First-principles data

| crystal | space group | system | functional | remark | result |
|---|---|---|---|---|---|
| 4H-SiC | P63mc | S on C's site next to a vacancy of Si, 4H polytype, charge +1, spin 3/2, on the hexagonal site of Si and the quasi-cubic site of C, about Cs symmetry, nucleus: C with 4 Si at 1.88 to 1.89 Å, 2.91 Å from the atom with the most spin, mean of 2 alike | HSE06 hybrid DFT | a state with opposed spins is lower; the ground state is unsure | principal ¹³C hyperfine coupling constant of smallest magnitude 4.57 MHz; intermediate-magnitude principal value of the ¹³C hyperfine tensor 4.68 MHz; ¹³C hyperfine tensor eigenvalue with the largest absolute value 9.97 MHz; core polarisation term of the ¹³C isotropic HFCC -1.76 MHz |
| amorphous InGaZnO_x (In/Ga/Zn molar ratio 1/2/1) | - | O atom (bonded to 2 Ga and 1 Zn; 3.83 Å from the defect) at interstitial H (charge +1; as a hydroxyl; nearest metals Ga at 2.5 Å, In at 2.7 Å, In at 3.0 Å, Zn at 3.0 Å and Ga at 3.1 Å) | r2SCAN meta-GGA | not checked against measurements; a learned potential made the glass; without the cell's charged background, about 0.2 eV higher per unit of positive charge; with the core hole its sign may differ | initial-state O 1s core-level shift (CLS) from the mean O binding energy in the defect-free film 0.14 eV; initial-state ΔBE(O 1s) vs. the same atom without the defect 0.47 eV |
| Cu(111) (clean) | - | band of the antisymmetric deformation of CH3 bonded to N (the higher in wavenumber of 2 such; 2 modes per cell) at the reacting site after the step SiMe3(NMe2) → SiMe3* + NMe2*, 0.9 nm² cell | rev-vdW-DF2 | such values missed their lab check in r2SCAN+rVV10; the product may have lower forms | harmonic freq. (intensity-weighted avg.) 1440 cm-1 |
| GaAs | - | interstitial Ti atom, charge +1, spin 3/2, about Td symmetry, nucleus: As with 4 Ga at 2.46 to 2.53 Å and 1 Ti at 2.85 Å, 2.85 Å from the atom with the most spin, mean of 6 alike | DD-PBE0 on HSE06 geometries | - | quadrupole coupling constant e²qQ/h of ⁷⁵As -12.2 MHz; N↑ − N↓ in the atom's Voronoi cell 0.086 electrons |
| aqueous cleavage of the Si-H bond in SiH(NH2)2-H (cluster model of H-rich nitride or polysilazane) by OH⁻ | - | 3 further explicit waters, etchant at 1 mol/L, associative path | DLPNO-CCSD(T)/CBS//B3LYP-D4 plus ωB97M-V/SMD solvation | this method missed its lab check | Δ‡G at 25 °C (greatest increase from the reactants or any preceding local minimum) 62.7 kJ mol⁻¹; log10 of the Eyring rate constant per bond (s⁻¹) at 25 °C and 1 M etchant 1.8 |
| CF3C(O)CC(CF3)O* → CF2C(O)CC(CF3)O* + F* on Al/Cu-terminated η2-CuAl(001) (axes b < c < a) | - | - | r2SCAN+rVV10//rev-vdW-DF2 | the same calculation in rev-vdW-DF2 missed its lab check | energy barrier for the surface reaction from the adsorbed initial state 0.21 eV |
| BP (F-43m) with Be on 6.25% of the B sites (2.7×10²¹ cm⁻³) | - | periodic array of neutral dopants, at the undoped r2SCAN lattice, no spin-orbit coupling | TASK on r2SCAN geometries | the same calculation in HSE06 missed its lab check | hole optical mass 0.412 m0; bare plasma energy 3.00 eV |
| gaseous As(OH)2 | - | name: dihydroxoarsenic | binary-encounter-Bethe (BEB) theory on G0W0 levels//ωB97X-D3(BJ) | this method missed its lab check | peak total electron-impact ionisation cross-section 7.79 Å² |
| ZnO | - | Ag–Li defect pair (Ag_{Zn}–Li_{Zn}), in its lowest form at each charge | DD-r2SCAN | not checked against measurements | lowest eigenvalue of the elastic dipole tensor in charge state 0 (positive for lattice expansion) 1.6 eV; P_2 (q = 0), elastic dipole tensor eigenvalue with P_1 ≤ P_2 ≤ P_3 (positive for expansion) 3.1 eV; largest eigenvalue of the defect force-dipole tensor at charge 0 (positive when the defect expands the lattice) 7.0 eV |
| amorphous In-Ga oxide (In:Ga = 1:1) | - | O atom (neighbours Ga at 1.84 Å (which has 4 O), Ga at 1.87 Å (5 O), Ga at 2.01 Å (5 O)), defect-free, quenched sample 5, 1 eV broadening, energy scale calibrated to ZnO's measured peak | LAK with a full core hole on r2SCAN geometries | not checked against measurements; a learned potential made the glass | X-ray absorption cross-section σ at O K-edge peak 1 of 2 1.33 Mb; maximum cross-section σ_max of O K-edge absorption peak 2 of 2 0.56 Mb |
| clean m-HfO2(-111) | - | Br atom (bonded to 2 Hf of the surface) of reacted Br2 (split into Br (on Hf) and Br (on O)), coverage 0.76 per nm² | r2SCAN+rVV10 | other products may be lower | shortest Br–Hf bond length to the surface 2.72 Å; max. Br-Hf bond length (adsorbate-substrate) 3.12 Å; vertical position with respect to the top non-H surface atom prior to adsorption 1.1 Å |
| antipolar HfO2 (Pbca) with Sr at 6.25% of cation sites and 3.12% of O sites left vacant for charge compensation, dopants filling neighbouring cation planes sequentially, planes normal to c of the polar phase | - | stress-free, Hf30Sr2O62 cell | DFT (PBEsol) | not checked against measurements | relative energy (polar Pca2_1 phase = 0) -8.2 meV per formula unit |
| gas-phase protolysis Ni(CH2CHCH2)Cp + HBr → NiCpBr + CH3CHCH2 | - | - | ωB97M-V//ωB97X-D3(BJ) | this method missed its lab check on activation energies | H(TS) − H(separated reactants) at 298 K on the singlet (S = 0) surface 63.3 kJ mol⁻¹ |
| strontium and tin co-doped AlN, hexagonal BN-like polymorph with planarity enforced, 12.5% and 12.5% of cation sites respectively | - | stress-free, one quasi-random Al36Sr6Sn6N48 cell | HSE06 on r2SCAN+rVV10 geometries | this method missed its lab check | calculated electronic band gap (counting any defect levels) 2.58 eV |
| reaction AlCpI2* → AlCpI* + I* on Al/Co-terminated CoAl(110) | - | - | rev-vdW-DF2 | this method missed its lab check; close to its periodic image, so may depend on the cell's size | apparent activation energy relative to the gas-phase reactant -3.76 eV |
| rearranged form of bare monoclinic ZrO2(001) | - | recoil ejection of O from the surface, kick along the outward normal to the O atom, which has 2 O-Zr bonds to the surface and is outermost, 1.07 nm² cell at 0 K, one trajectory after a recoil of 10.22 eV | r2SCAN molecular dynamics | - | local magnetic moment in the atomic spheres of the O at 67.15 fs 1.36 μ_B; local magnetic moment in the atomic spheres of the O at 84.96 fs 1.37 μ_B |
| a-SiO2 with OH coverage of 4.1 nm⁻² | - | O atom (in BHO; bonded to H and B; accepting an H bond from O, donating an H bond to O) of the adsorbed product of the step O-H* + O-B(OH)2* → (O)2B(OH)* + H2O (earlier: BCl3 binds at O-H and loses Cl as HCl, then H2O replaces the grafted group's Cl with OH, releasing HCl (twice)), coverage 0.69 per nm² | HSE06 ΔSCF on r2SCAN+rVV10 geometries | its lab check passed, but had no case like this; one small patch, and a learned potential made the glass; the surface is metastable, as it has a lower form; the product may have lower forms | O 1s core-level binding energy (CLBE, from the surface's pre-adsorption vacuum level, aligned to one measured peak) 538.86 eV; O 1s relative binding energy (substrate line set to zero) 0.69 eV |
| SiH2I2* → SiHI2* + H* on Cl-precovered Co/Si-terminated CoSi(100) (8.5 Cl/nm²) | - | 1.17 nm² cell | harmonic transition-state theory on rev-vdW-DF2 | this method missed its lab check on clean surfaces' barriers; the surface itself rearranges; the layer rearranges into a higher form than its reference, and a lower one may exist | base-10 logarithm of the per-site reverse rate constant in s⁻¹ at 300 °C and unit coverages 9.0 |
| CdTe | - | Cl–P defect pair (Cl_{Te}–P_{Te}), charge 0, Cs symmetry, local vibrational mode: the highest of 4, mainly a stretch of Cd-P | r2SCAN meta-GGA | - | KE(defect P)/KE(mode) 0.87; mode KE fraction on one Cd (2.47 Å from defect P) 0.09; displacement angle θ relative to ⟨100⟩ (defect P) 19 degrees |
| the reaction (CH3)2NNH2* → N(CH3)2* + NH2* on Ru(0001) precovered with 9.8 CO per nm² | - | 1.02 nm² cell | r2SCAN+rVV10//rev-vdW-DF2 | the same calculation in rev-vdW-DF2 missed its lab check on clean surfaces' barriers; the layer rearranges into a higher form than its reference, and a lower one may exist; any barrier to entering the layer is left out | apparent activation energy relative to the gas-phase reactant -0.60 eV |
| cubic AlGa3P4 | P-43m, #215 | Nb-for-Al substitution, an ordered alloy | r2SCAN with HSE06 band edges | less sure for a partly filled d or f shell | E(+1/0) - E_VBM 0.71 eV; E_CBM - E(+1/0) 1.58 eV |
| uncovered Rh(111) surface | - | reaction WF5* → WF4* + F* (further dissociation; following WF6 → WF5* + F*; the grafted W is bonded to three Rh of the surface), 0.99 nm² cell | r2SCAN+rVV10 | not checked against measurements; r2SCAN+rVV10's magnetism here may be an artefact | energy change of the reaction 0.08 eV |
| ZrHfO4 | Pc, #7 | La–H defect pair (La_{Zr}–H_{i}), polar orthorhombic phase, Hf and Zr in alternate (001) planes, charge +1, spin 1/2, about C1 symmetry, nucleus: H with 1 O at 0.97 Å, 1 Hf at 2.40 Å, 1 Zr at 2.48 Å and 1 La at 2.92 Å, part of the defect, 5.01 Å from the atom with the most spin | HSE06 hybrid DFT | a lower, rearranged state exists | isotropic component of the ¹H hyperfine tensor 0.01 MHz; ¹H anisotropic hyperfine constant b (A∥ = a + 2b) 0.52 MHz; N↑ − N↓ in the atom's Voronoi cell 0.000 electrons |
| orthorhombic RhSi | Pnma, #62 | Co in solid solution, rich limits set by the pure elements or spontaneous vacancies, ignoring other compounds | PBEsol on r2SCAN geometries | not checked against measurements | activation energy for interstitial diffusion at equilibrium under Rh-rich conditions, referenced to the most stable site 2.74 eV; activation energy for interstitial diffusion at equilibrium under Si-rich conditions, referenced to the most stable site 4.51 eV |